[DFT (LDA)] MgLaNi2Ga2 [#164]: density of states within about 0.2 eV of the Fermi level = 0.624 states/eV per atom
[rSCAN] TeCl4 (tellurium(IV) chloride) [#141]: calculated smallest direct gap = 3.268 eV
[r²SCAN+rVV10] PtMoSe3Te [#6]: density = 7.994 g/cm³, mean distance to the nearest neighbour = 2.547 Å, lattice constant a = 5.962 Å, lattice constant b = 3.462 Å, lattice constant c = 6.911 Å, β of the conventional cell = 107.3 °
[mTASK] C16H6S6 [C2/c]: calculated band gap = 2.0 eV
[DFT-HSE06] GdCN2F [#63], on the lattice of LaCN2F: magnetic moment = 1.4 μB per atom
[DFT-r2SCAN] YAl2Hf3C5N [P1], on the lattice of YSc2Hf3C5N: mean distance to the nearest neighbour = 2.174 Å, mean distance from the Al site to its 6 nearest neighbours = 2.384 Å
[DFT-r2SCAN] Ga2Al2N3P [#160], +1% biaxial strain in the (0001) plane: density of states within about 0.2 eV of the Fermi level = 0.062 states/eV per atom, energy relative to the unstrained cell = 2.300 meV/atom, mean in-plane stress, positive in tension = 2.965 GPa
[DFT-r2SCAN] Li2CdGe [#225]: elastic constant C44 = 46.51 GPa, Poisson's ratio (Hill average) = 0.311
[DFT (LDA)] Ba4AsS3 [#221]: density of states within about 0.2 eV of the Fermi level = 0.541 states/eV per atom
[DFT-PBEsol] DyMnSb2 [#129]: volume = 22 Å³ per atom
[DFT-HSE06] YbHg2P2 [P-3m1]: shear modulus (Hill average) = 28.91 GPa, Young's modulus (Hill average) = 74.46 GPa, elastic constant C11 = 129.2 GPa, elastic constant C12 = 43.37 GPa, elastic constant C13 = 29.91 GPa, elastic constant C33 = 80.22 GPa
[DFT (LDA)] Fe2PdB2 [P4/mbm]: orbital moment of the most magnetic element = 0.027 μB, Poisson's ratio (Hill average) = 0.367, longitudinal speed of sound in a polycrystal = 6.545 km/s, transverse speed of sound in a polycrystal = 2.995 km/s, elastic Debye temperature = 482.8 K